Simulation summary

With r2SCAN+rVV10, we obtain for F1 Se1 (P1, #1) a first-order pressure coefficient of the electronic gap of -59.7 meV/GPa, a calculated band-gap deformation potential dE_g/d ln V of 0.74 eV, a calculated logarithmic volume derivative of the minimum direct bandgap of 0.63 eV and a B of 12.4 GPa.